Computed values

formula	space group	method	product of resistivity and electron mean free path along the least favourable axis [×10⁻¹⁶ Ω m²]
monoclinic Pd3PtSi4	Pm, No. 6	DFT (r2SCAN)	18.5